Simulation summary

* Ba2Au2Sn (space group C2/c): r²SCAN plasma frequency ω_p 1.79 eV, Fermi velocity v_F (rms) 4.28 ×10⁵ m/s, figure of merit ρ_0λ 72.0 ×10⁻¹⁶ Ω m², lowest Drude plasma frequency 1.24 eV, plasma frequency along the direction where it is highest 2.50 eV, ρλ along the most favorable axis 38.9 ×10⁻¹⁶ Ω m²
* Y2RuZn (space group P4/mmm): r²SCAN plasma frequency ω_p 4.98 eV, Fermi velocity v_F (rms) 5.55 ×10⁵ m/s, figure of merit ρ_0λ 11.4 ×10⁻¹⁶ Ω m², lowest Drude plasma frequency 4.94 eV, plasma frequency along the direction where it is highest 5.05 eV, ρλ along the most favorable axis 11.2 ×10⁻¹⁶ Ω m²
* La2Pd3Al2 (space group Cmcm): r²SCAN plasma frequency ω_p 3.00 eV, Fermi velocity v_F (rms) 3.78 ×10⁵ m/s, figure of merit ρ_0λ 22.7 ×10⁻¹⁶ Ω m², lowest Drude plasma frequency 2.49 eV, plasma frequency along the direction where it is highest 3.43 eV, ρλ along the most favorable axis 17.7 ×10⁻¹⁶ Ω m²
* Y2RuIrZn (space group Imm2): r²SCAN plasma frequency ω_p 3.81 eV, Fermi velocity v_F (rms) 4.29 ×10⁵ m/s, figure of merit ρ_0λ 16.0 ×10⁻¹⁶ Ω m², lowest Drude plasma frequency 3.35 eV, plasma frequency along the direction where it is highest 4.26 eV, ρλ along the most favorable axis 13.3 ×10⁻¹⁶ Ω m²
* Sc5Hf3N8 (space group R-3m): r²SCAN plasma frequency ω_p 6.22 eV, Fermi velocity v_F (rms) 9.71 ×10⁵ m/s, figure of merit ρ_0λ 12.5 ×10⁻¹⁶ Ω m², lowest Drude plasma frequency 6.22 eV, plasma frequency along the direction where it is highest 6.22 eV, ρλ along the most favorable axis 12.5 ×10⁻¹⁶ Ω m²
* Sc4MgAg5 (space group P4/mmm): r²SCAN plasma frequency ω_p 4.68 eV, Fermi velocity v_F (rms) 5.04 ×10⁵ m/s, figure of merit ρ_0λ 12.2 ×10⁻¹⁶ Ω m², lowest Drude plasma frequency 4.45 eV, plasma frequency along the direction where it is highest 4.78 eV, ρλ along the most favorable axis 11.6 ×10⁻¹⁶ Ω m²
* Sr2Ni4GeP3 (space group P-4m2): r²SCAN plasma frequency ω_p 4.40 eV, Fermi velocity v_F (rms) 4.49 ×10⁵ m/s, figure of merit ρ_0λ 12.0 ×10⁻¹⁶ Ω m², lowest Drude plasma frequency 3.23 eV, plasma frequency along the direction where it is highest 4.88 eV, ρλ along the most favorable axis 9.77 ×10⁻¹⁶ Ω m²
* Sr2CaRuO6 (space group P2_1/c): r²SCAN plasma frequency ω_p 0.81 eV, Fermi velocity v_F (rms) 0.86 ×10⁵ m/s, figure of merit ρ_0λ 69.6 ×10⁻¹⁶ Ω m², lowest Drude plasma frequency 0.71 eV, plasma frequency along the direction where it is highest 0.91 eV, ρλ along the most favorable axis 59.5 ×10⁻¹⁶ Ω m²
* HfCuGe2 (space group P4/nmm): r²SCAN plasma frequency ω_p 4.90 eV, Fermi velocity v_F (rms) 6.32 ×10⁵ m/s, figure of merit ρ_0λ 13.9 ×10⁻¹⁶ Ω m², lowest Drude plasma frequency 3.80 eV, plasma frequency along the direction where it is highest 5.36 eV, ρλ along the most favorable axis 11.9 ×10⁻¹⁶ Ω m²
* BaCuSn2 (space group Cmcm): r²SCAN plasma frequency ω_p 4.07 eV, Fermi velocity v_F (rms) 6.49 ×10⁵ m/s, figure of merit ρ_0λ 20.6 ×10⁻¹⁶ Ω m², lowest Drude plasma frequency 2.64 eV, plasma frequency along the direction where it is highest 4.78 eV, ρλ along the most favorable axis 15.3 ×10⁻¹⁶ Ω m²
* Sr2AuNpS5 (space group Cmc21): r²SCAN plasma frequency ω_p 1.66 eV, Fermi velocity v_F (rms) 3.44 ×10⁵ m/s, figure of merit ρ_0λ 63.3 ×10⁻¹⁶ Ω m², lowest Drude plasma frequency 0.09 eV, plasma frequency along the direction where it is highest 2.49 eV, ρλ along the most favorable axis 29.7 ×10⁻¹⁶ Ω m²
* Rh3Pt4 (space group Immm): r²SCAN plasma frequency ω_p 7.16 eV, Fermi velocity v_F (rms) 4.30 ×10⁵ m/s, figure of merit ρ_0λ 4.81 ×10⁻¹⁶ Ω m², lowest Drude plasma frequency 6.87 eV, plasma frequency along the direction where it is highest 7.66 eV, ρλ along the most favorable axis 4.07 ×10⁻¹⁶ Ω m²
* La4Ni2N (space group C2/m): r²SCAN plasma frequency ω_p 2.46 eV, Fermi velocity v_F (rms) 2.58 ×10⁵ m/s, figure of merit ρ_0λ 22.6 ×10⁻¹⁶ Ω m², lowest Drude plasma frequency 2.20 eV, plasma frequency along the direction where it is highest 2.76 eV, ρλ along the most favorable axis 18.2 ×10⁻¹⁶ Ω m²
* BaSr2In9 (space group R-3m): r²SCAN plasma frequency ω_p 4.44 eV, Fermi velocity v_F (rms) 6.58 ×10⁵ m/s, figure of merit ρ_0λ 17.5 ×10⁻¹⁶ Ω m², lowest Drude plasma frequency 4.43 eV, plasma frequency along the direction where it is highest 4.47 eV, ρλ along the most favorable axis 17.0 ×10⁻¹⁶ Ω m²
* La2Pd4Ga3Bi (space group P-4m2): r²SCAN plasma frequency ω_p 3.79 eV, Fermi velocity v_F (rms) 4.52 ×10⁵ m/s, figure of merit ρ_0λ 16.7 ×10⁻¹⁶ Ω m², lowest Drude plasma frequency 2.08 eV, plasma frequency along the direction where it is highest 4.40 eV, ρλ along the most favorable axis 12.5 ×10⁻¹⁶ Ω m²
* Sc2Cr2Ge2C (space group C2/m): r²SCAN plasma frequency ω_p 2.07 eV, Fermi velocity v_F (rms) 2.60 ×10⁵ m/s, figure of merit ρ_0λ 31.1 ×10⁻¹⁶ Ω m², lowest Drude plasma frequency 1.46 eV, plasma frequency along the direction where it is highest 2.70 eV, ρλ along the most favorable axis 18.5 ×10⁻¹⁶ Ω m²